{"compound": "amorphous SiO2 with a surface Si-CH3 density of 4.1 nm⁻²", "system": "surface C atom (bonded to 3 H, and to B of the adsorbate; 1.2 Å above the adsorbate-free surface's top heavy atom) beside reacted BCl3 (split into CH3BCl2 (with CH3 from the slab, with no bond to the surface) and Cl (on Si)), θ = 0.69 nm⁻²", "method": "r²SCAN+rVV10", "remark": "one small patch, and a learned potential made the glass; other products may be lower", "shortest bond length C-H [Å]": 1.09, "longest bond length C-H [Å]": 1.10, "bond length C-B (to the adsorbate) [Å]": 1.55}